C14H15BrO (P21) / r²SCAN+rVV10 / bulk-to-shear modulus ratio: 3.05 / longitudinal sound velocity: 3.39 km/s / transverse wave speed cT: 1.62 km/s / mean sound velocity vm: 1.82 km/s / T_Debye: 257 K / κ_min: 0.83 W/(m·K)
Sc2MgIr2 (Immm) / DFT (r2SCAN) (remark: metallic, and in good metals electrons carry most of the heat) / bulk-to-shear modulus ratio: 4.68 / longitudinal sound velocity: 4.25 km/s / transverse wave speed cT: 1.73 km/s / mean sound velocity vm: 1.96 km/s / T_Debye: 222 K / κ_min: 0.62 W/(m·K)
Bi12CoO20 (I23) / r²SCAN+U / bulk-to-shear modulus ratio: 1.96 / longitudinal sound velocity: 3.38 km/s / transverse wave speed cT: 1.86 km/s / mean sound velocity vm: 2.07 km/s / T_Debye: 245 K / κ_min: 0.62 W/(m·K)
Rb2SrP2O7 (C2/c) / DFT (r2SCAN) / bulk-to-shear modulus ratio: 2.00 / longitudinal sound velocity: 4.57 km/s / transverse wave speed cT: 2.50 km/s / mean sound velocity vm: 2.79 km/s / T_Debye: 328 K / κ_min: 0.83 W/(m·K)
La2Ir5Ga4 (Fmmm) / DFT (r2SCAN) (remark: metallic, and in good metals electrons carry most of the heat) / bulk-to-shear modulus ratio: 2.54 / longitudinal sound velocity: 4.34 km/s / transverse wave speed cT: 2.21 km/s / mean sound velocity vm: 2.47 km/s / T_Debye: 277 K / κ_min: 0.69 W/(m·K)
half-Heusler TiIrSb (F-43m) / DFT (r2SCAN) / bulk-to-shear modulus ratio: 2.41 / longitudinal sound velocity: 5.06 km/s / transverse wave speed cT: 2.62 km/s / mean sound velocity vm: 2.93 km/s / T_Debye: 325 K / κ_min: 0.80 W/(m·K)
YIrP (I41md) / DFT (r2SCAN) (remark: metallic, and in good metals electrons carry most of the heat) / bulk-to-shear modulus ratio: 3.10 / longitudinal sound velocity: 4.92 km/s / transverse wave speed cT: 2.34 km/s / mean sound velocity vm: 2.63 km/s / T_Debye: 295 K / κ_min: 0.76 W/(m·K)
RhTaO4 (I41md) / DFT (r2SCAN) / bulk-to-shear modulus ratio: 2.65 / longitudinal sound velocity: 6.61 km/s / transverse wave speed cT: 3.31 km/s / mean sound velocity vm: 3.71 km/s / T_Debye: 494 K / κ_min: 1.5 W/(m·K)